Calculated properties

formula, space group, functional, hole effective mass (harmonic mean over directions) [m_e], median optical transition energy [eV]
Zn3Se2Te, I-4m2, WC, 0.179, 4.712